Simulation summary

| compound | symmetry | case | functional | remark | result |
|---|---|---|---|---|---|
| GeSe | - | sheet | DFT-PBE | without LO-TO splitting | highest-frequency Γ mode without LO–TO splitting 232 cm⁻¹ |
| monoclinic V$_{2}$W$_{3}$C$_{2}$N$_{3}$ | Pm, #6 | (001) in-plane biaxial strain of +3% | DFT-PBEsol | - | calculated E$_{gap}$ 0.00 eV |
| orthorhombic Na$_{2}$YSe$_{2}$F | Cmmm, #65 | - | DFT-PBEsol | - | lowest zone-center optical phonon frequency (negative if imaginary) 49.39 cm⁻¹ |
| trigonal RhTe$_{2}$ (rhodium ditelluride) | P$\bar{3}$m1, #164 | constrained to the NiTe$_{2}$ lattice | PBE+D3(BJ) | - | mean nearest-neighbour distance 2.614 Å; Rh-site bond length averaged over the 6 nearest neighbours 2.614 Å |